{"compound": "low-density non-crystalline InGaZnO4 (mass density 4.75 g/cm³)", "system": "Zn atom (bonded to 4 O at 1.89 to 2.04 Å), defect-free, quenched sample 5", "method": "LAK on r²SCAN geometries", "remark": "such values missed their lab check; a learned potential made the glass", "quadrupole coupling C_Q of ⁶⁷Zn [MHz]": 21.2}